{"compound": "gas-phase dissociative ionization e⁻ + ZrF(NMe2) → Zr(NMe2) + F⁺ + 2 e⁻", "method": "PBE0-D3(BJ)//ωB97X-D3(BJ)", "remark": "not checked against measurements; a ground state's spin is unsure", "thermochemical onset at 0 K [eV]": 24.19}
{"compound": "Pca2₁ Hf0.5Zr0.5O2 with 3.12% Ca on cation sites, compensated by vacancies on 1.56% of O sites", "system": "(001)-oriented film at +2% biaxial strain, single Zr16Hf15CaO63 special quasirandom structure, lowest unconstrained polarization-switching path found for 32 formula units", "method": "DFT-PBEsol", "remark": "not checked against measurements; the path passes a structure below both polar states; its saddle is one of uniform reversal", "activation barrier for ferroelectric switching [meV per formula unit]": 14.0}
{"compound": "gaseous Si(NH2)(NMe2)", "system": "name: amido(dimethylamido)silicon", "method": "ωB97M-V without VV10//ωB97X-D3(BJ)", "remark": "not checked against measurements", "mean static electronic polarizability volume α′ [Å3]": 11.4}
{"compound": "amorphous SiO2 with 4.1 OH/nm²", "system": "thiophene adsorbed, 1.45 nm² surface unit cell", "method": "transition-state theory on r2SCAN+rVV10", "remark": "not checked against measurements; one patch of a glass that a learned potential made; the reference surface relaxed to a lower form; the slab has a lower form", "Arrhenius activation energy for molecular desorption (250 °C) [eV]": 0.57, "log10 of the pre-exponential factor for molecular desorption in s⁻¹ at 250 °C": 15.8, "log10 k_des (k_des in s⁻¹) for desorption of the intact molecule at 150 °C": 9.0, "log10 k_des (k_des in s⁻¹) for desorption of the intact molecule at 250 °C": 10.3, "log10 k_des (k_des in s⁻¹) for desorption of the intact molecule at 350 °C": 11.2, "log10 k_des (k_des in s⁻¹) for desorption of the intact molecule at 450 °C": 11.8}
{"compound": "the reaction MoCl4(g) + 3 SiH4(g) → MoSi2(s) + SiCl4(g) + 6 H2(g)", "method": "RPBE//rev-vdW-DF2", "remark": "this method missed its lab check, putting depositions too far uphill", "ΔE_el for the reaction [eV]": -3.46, "Gibbs free energy change at 200 °C for gaseous reactants and products each at 1 bar [eV]": -4.74, "Gibbs free energy change at 300 °C for gaseous reactants and products each at 1 bar [eV]": -4.98, "Gibbs free energy change at 400 °C for gaseous reactants and products each at 1 bar [eV]": -5.23}
{"compound": "PCl3 adsorbed on a β-Si3N4(0001) surface terminated with 6.0 NH2 nm⁻² and 6.0 NH nm⁻²", "system": "molecularly adsorbed at 0.67 per nm²", "method": "RPBE-D3//r2SCAN+rVV10", "remark": "not checked against measurements", "E_ads (negative for stable adsorption) [eV]": -0.78}
{"compound": "[Mn(NH3)2(OH)(H2O)2]+ in aqueous media", "system": "trigonal bipyramidal, sextet", "method": "ωB97M-V/SMD//B3LYP-D4 with no outer waters", "Wiberg bond order of the Mn–NH3 bond": 0.21, "Mn-OH bond order (Wiberg)": 0.35, "Mn–O(H2O) WBI": 0.12}
{"compound": "the gas-phase dissociation VMe3⁻ → VMe2⁻ + CH3", "method": "ωB97M-V//ωB97X-D3(BJ)", "remark": "not checked against measurements", "reaction energy for dissociation at 0 K [eV]": 2.81}
{"compound": "amorphous oxide with a metal composition of In:Ga:Zn = 1:1:4", "system": "In atom (with a share of the trapped electrons; neighbours O at 2.14, 2.17, 2.22 and 2.24 Å; nearest metal In at 2.90 Å; 4.18 Å from the defect) at interstitial H (charge -1; as a hydroxyl; nearest metals Zn at 2.2 Å, Zn at 2.7 Å, In at 2.7 Å, Zn at 2.7 Å and Zn at 2.8 Å)", "method": "LAK ΔSCF on r2SCAN geometries", "remark": "not checked against measurements; a learned potential made the glass; it may ionize in a larger cell; metals trap two of the electrons, and in HSE06 such forms are almost never as stable as charge +1; without the cell's charged background, about 0.2 eV higher per unit of positive charge", "E_B(In 3d) − ⟨E_B(In 3d, defect-free film)⟩ [eV]": -0.70}
{"compound": "formation of [SiH3(BH3)]⁻ and SiF(OH)3 from [Si(OH)3(SiH2BH3)]⁻ and HF in aqueous solution", "system": "in pure water, 1 M undissociated molecules, continuum solvation only", "method": "DLPNO-CCSD(T)/CBS//B3LYP-D4 plus ωB97M-V/SMD solvation", "remark": "ωB97M-V favors borates' fluorination far too much, to judge by measurements; the continuum hydrates HF too weakly; continuum solvation is poor at so high a charge", "G(products) − G(reactants) at 25 °C [kJ mol⁻¹]": -157.0}
{"compound": "the gas-phase reaction Al(N(CH3)2)2F → Al(N(CH3)2)2 + F", "method": "ωB97M-V//PBE0-D3(BJ)", "remark": "not checked against measurements", "ΔH_rxn at 298 K [kJ mol⁻¹]": 672.2}
{"compound": "amorphous Y2O3 on amorphous SiO2", "system": "Y atom (bonded to 6 O at 2.17 to 2.40 Å; 5.4 Å into the amorphous Y2O3 from the interface) in a stack", "method": "r2SCAN ΔSCF on HSE06 geometries", "remark": "atoms' shifts narrowly missed their lab check; one small model of the interface", "Y 3d chemical shift from the average binding energy in the bulk-like region of the amorphous Y2O3 [eV]": -0.35}